First-principles data

TASK gives a Ga vacancy near the Al2O3/Ga-terminated GaAs(001) interface (0.8 Å into the GaAs from interface 1, the upper cation-terminated (001) face of GaAs against Al2O3, at a site bonded to 2 As + 2 O) (remark: one site in one model; the same calculation in HSE06 missed its lab check) an E(-1/-2) − EV, with EV of GaAs of 1.11 eV and an E(-2/-3) − EV, with EV of GaAs of 1.19 eV.